formula  system  theory  remark  result
Sc,P:HfO2, orthorhombic Pbcn, 3.12% Sc + 3.12% P on cation sites  0 GPa, Hf30ScPO64 quasirandom supercell, single configuration  HSE06 on r²SCAN+rVV10 geometries  not checked against measurements  computed band-gap energy (counting any defect levels) 6.23 eV
1 Ti_Mg + 2 Li_Mg in 16-formula-unit rock-salt MgO  lowest in energy of the arrangements tried, relaxed to σ_ij = 0, I4/mmm space group  r²SCAN+rVV10  not checked against measurements  computed band-gap energy 3.52 eV